[r2SCAN] (0001) BrClGe surface [P3m1, no. 156]: surface energy = 0.03 J/m2
[r2SCAN] (120) AsB2CsO6 surface [Pna2_1, no. 33] (remark: perhaps lowered by a distortion): surface energy = 0.44 J/m2
[r2SCAN] (100) AlAs4GaSiZn surface [I-4, no. 82]: surface energy = 1.03 J/m2
[r2SCAN] BaBeSi [P63/mmc], (10-12) surface: surface energy = 0.70 J/m2
[r²SCAN+rVV10] (101) Ag2BaSe2 surface [Pnma, no. 62]: surface energy = 0.66 J/m2
[r2SCAN] (100) AgGdO6Ti2 surface [Pmc2_1, no. 26]: surface energy = 1.05 J/m2
[r2SCAN] (210) CaGeN2 surface [Pna2_1, no. 33] (remark: may be polar): surface energy = 1.34 J/m2
[PBEsol] (3-1-24) Ca6N14Ta7 surface [R-3, no. 148]: surface energy = 1.00 J/m2
[r2SCAN] (112) CaIrRh surface [Cmcm, no. 63]: surface energy = 1.62 J/m2
[r2SCAN] (100) Ba2CrO6Os surface [Fm-3m, no. 225] (remark: may be polar): surface energy = 1.32 J/m2
[r2SCAN] ScCuSi2As4 [I-4], (114) surface: surface energy = 0.74 J/m2
[r2SCAN] (010) Cr3Mg2Mo3Ni4O24 surface [Amm2, no. 38]: surface energy = 0.90 J/m2